First-principles data

Task: estimate the DFT-PBEsol result for the band of the Si-O stretch of OH bonded to Si (mixed with the motion of the slab's own bonds; bend of OH bonded to Si; the higher in wavenumber of 2 such; 7 modes per cell) at the reacting site before the step Zr-O-H* + HfCl4 → Zr-O-HfCl3* + HCl (earlier: ZrCl4 binds at O-H and loses Cl as HCl, then H2O replaces the grafted group's Cl with OH, releasing HCl (three times)) on low-cristobalite SiO2(101) (single-silanol coverage: 4.9 nm⁻²) (1.6 nm² supercell) (remark: such values missed their lab check in r2SCAN+rVV10).
Answer: intensity-weighted centroid of the harmonic frequencies 939 cm⁻¹